DFT results

Ga3 Ni1 Y2 [#8] | r²SCAN | spectral reflectance R(λ) at 450 nm 48 % | spectral reflectance R(λ) at 550 nm 48 % | spectral reflectance R(λ) at 633 nm 52 % | spectral reflectance R(λ) at 650 nm 52 %